DFT results

Task: estimate the DFT (PBEsol) result for SrCaMgPSb (space group Cmc21).
Answer: directional harmonic mean hole mass ⟨1/mh*⟩⁻¹ 0.442 m₀, polycrystalline shear modulus in the Voigt-Reuss-Hill approximation 26.44 GPa, Hill-averaged Young's modulus 65.70 GPa, Poisson's ratio from the Hill-averaged bulk and shear moduli 0.242 and isotropic aggregate VP 4.617 km/s

Task: estimate the DFT (PBEsol) result for Y2LuAlO6 (space group R-3) (remark: without LO-TO splitting).
Answer: highest optical phonon frequency at Γ 680 cm^-1

Task: estimate the DFT (PBEsol) result for HfTi2SnC4 (space group P3m1).
Answer: average volume per atom 14.1 Å³/atom

Task: estimate the r2SCAN meta-GGA result for Cr3IrN (space group Pm-3m).
Answer: computed band gap 0.00 eV

Task: estimate the DFT (PBEsol) result for Cu2CdSiS4 (space group Pmn21) (+1.5% uniaxial strain along [010], other dimensions held) (remark: doubtful).
Answer: average ε∞ 7.825 and directionally averaged long-wavelength refractive index 2.797

Task: estimate the DFT (PBEsol) result for Cu5Ge (space group R32) (biaxial ε∥ = +2.4%, (0001) plane).
Answer: D(E) averaged from about 0.2 eV below to about 0.2 eV above EF 0.308 states/eV per atom, strain energy per atom 11.03 meV per atom and half-trace of the in-plane stress tensor (compression negative) 5.747 GPa

Q: What does DFT (PBEsol) give for HfIr2Ga (space group I4/mmm) (biaxial ε∥ = -1.6%, (001) plane) (remark: without LO-TO splitting)?
A: The highest optical phonon frequency at Γ is 208 cm^-1.

Q: What does HSE06 hybrid DFT give for BaMgO2 (space group P4/nmm)?
A: The formation energy is -2.69 eV/atom.

Task: estimate the optB86b-vdW result for CaYAu2Li2 (space group Cm).
Answer: average volume per atom 20.9 Å³/atom

Q: What does MVS give for Ga5NP4 (space group R3m) (remark: doubtful: the gap is so narrow that the bands may be inverted)?
A: The effective mass of electrons is 0.14 m₀.

Q: What does DFT (PBEsol) give for ordered ZnZr0.5Ti0.5 (space group P4mm)?
A: The ρ0λ averaged over transport directions is 11.62 10⁻¹⁶ Ω m², the resistivity–mean free path product in the basal plane is 9.096 10⁻¹⁶ Ω m², the product of resistivity and electron mean free path along the c direction is 26.10 10⁻¹⁶ Ω m², the Poisson's ratio from the Hill-averaged bulk and shear moduli is 0.305, the isotropic aggregate VP is 5.036 km/s and the isotropic aggregate VS is 2.667 km/s.

Q: What does HSEsol give for SnSeTe (space group P-3m1)?
A: The D(E) averaged from about 0.2 eV below to about 0.2 eV above EF is 0.437 states/eV per atom.

Q: What does DFT (PBEsol) give for InBN2 (space group P-4m2)?
A: The effective mass of electrons is 0.16 m₀.

Task: estimate the TASK result for Cs2PbClBr5 (space group I4mm).
Answer: effective mass of electrons 0.58 m₀

Task: estimate the r2SCAN meta-GGA result for Hg6S3Se2Te (space group R3m).
Answer: formation energy -0.21 eV/atom

Task: estimate the vdW-DF3-opt2 result for CdIn2SnAs4 (space group I-42m).
Answer: formation energy -0.17 eV/atom

Q: What does r²SCAN+SOC give for Ta2WSiC4 (space group P3m1) (+0.8% biaxial strain in the (0001) plane)?
A: The average volume per atom is 12.9 Å³/atom.

Task: estimate the DFT (PBEsol) result for 3C-germanium carbide.
Answer: lattice thermal conductivity (κxx + κyy + κzz)/3 at 300 K 258.9 W/(m K) and direction-averaged lattice contribution to the thermal conductivity at 300 K with every element isotopically pure 975.2 W/(m K)

Task: estimate the GFN1-xTB (tight binding) result for InGa4AlAs6 (space group P3m1) (remark: without LO-TO splitting).
Answer: highest optical phonon frequency at Γ 338 cm^-1

Q: What does PET-MAD-S 1.6 (machine-learned potential) give for FrCdCl3 (space group P63/mmc)?
A: The lowest optical phonon frequency at Γ (imaginary shown as negative) is 23.28 cm^-1.

Task: estimate the MACE-MPA-0 (machine-learned potential) result for Sr2AgMg (space group Amm2) (remark: without LO-TO splitting).
Answer: highest optical phonon frequency at Γ 186 cm^-1

Q: What does BLYP+SOC give for Fe2PtPd (space group P4/mmm) (biaxial ε∥ = +2.4%, (001) plane)?
A: The magnetic moment is 1.65 μ_B/atom.

Task: estimate the DFT (PBEsol) result for YRuAl2 (space group Cmcm) (remark: without LO-TO splitting).
Answer: highest optical phonon frequency at Γ 323 cm^-1

Q: What does rSCAN give for CaNb2Ir2 (space group I4/mmm)?
A: The average volume per atom is 20.6 Å³/atom.